Calculated properties

HSE06 ΔSCF on r²SCAN+rVV10 geometries run on α-cristobalite SiO2(101) slab with single (Q3) silanols at a coverage of 4.9 nm⁻², C atom (in C12H21O5Ti; bonded to 3 H and O; one of 2 alike) of the adsorbed product of the step O-Ti(C5Me5)(OMe)2* + O3 → O-Ti(OMe)2(C5Me5O3)* (earlier: Ti(C5Me5)(OMe)3 binds at O-H and loses OMe as MeOH), surface coverage 0.61 nm⁻² (remark: not checked against measurements; the product may have lower forms) finished: core-level C 1s binding-energy shift (relative to C bonded to 3 H and O in gaseous Ti(C5Me5)(OMe)3) = 0.41 eV
r²SCAN ΔSCF on r²SCAN+rVV10 geometries run on hydroxylated m-HfO2(-111) with 2.3 terminal OH, 2.3 bridging OH and 2.3 H2O per nm², C atom (in C5H7O2; bonded to 3 H and C; C-C 1.49 Å) of reacted acetylacetone (enol) (split into C5H7O2 (on Hf) and H (on O)), surface coverage 0.76 nm⁻² (remark: not checked against measurements; other products may be lower) finished: core-level C 1s binding-energy shift (relative to C bonded to 3 H and C in gaseous Hacac, 1.50 Å from its heavy neighbour) = -1.33 eV, initial-state part of the C 1s shift (relative to C bonded to 3 H and C in gaseous Hacac, 1.50 Å from its heavy neighbour) = -0.16 eV, final-state (screening) part of the C 1s shift (relative to C bonded to 3 H and C in gaseous Hacac, 1.50 Å from its heavy neighbour) = -1.17 eV